{"compound": "Ac4AsS3", "space_group": "Cmmm", "method": "r2SCAN, for the best-conducting or the mean polarisation", "lowest plasmon excitation energy (polarization-averaged or polarized along the best-conducting direction) [eV]": 2.10}
{"compound": "TlCu3In6SiTe13", "space_group": "P1", "method": "r2SCAN+rVV10", "enthalpy of formation [eV per atom]": -0.31}
{"compound": "CrTiNbO6", "space_group": "P-42_1m", "method": "PBEsol+U", "remark": "without LO-TO splitting", "maximum zone-center phonon frequency (no LO-TO splitting) [cm^-1]": 813}
{"compound": "Nd2BiO", "space_group": "P4/nmm", "method": "phonons alone in r2SCAN, at 300 K", "r2SCAN electron mean free path at 300 K [nm]": 5.1}